DFT results

HSE06 hybrid DFT run on Pd9Al2Sn (P-3m1) (remark: doubtful: the cell and its end members may not have kept one structure) finished: excess enthalpy over a mechanical mixture of Pm-3m Pd3Sn and Pm-3m Pd3Al = 9.995 meV/atom